Calculated properties

According to optB88-vdW//rev-vdW-DF2, the reaction C2H4* → CH2CH* + H* on Mo(110) (remark: not checked against measurements) has a reaction energy relative to isolated adsorbed species, without coadsorbate interactions of -0.44 eV. At the rev-vdW-DF2//r2SCAN+rVV10 level, the reaction SiHCl2* → SiHCl* + Cl* (decomposition of an adsorbed fragment; the group's Cl moves to a surface Ge atom that is three or more bonds from its site, and its Si atom bonds to a surface Ge atom that is two bonds from its site) at the two atoms of one dimer (Ge-SiHCl2 and Ge-H) on otherwise adsorbate-free Si(001)-(2×1) capped by one monolayer of Ge (surface supercell of 2.36 nm²) (remark: not checked against measurements) shows a ΔE to the best-site product found of -0.01 eV.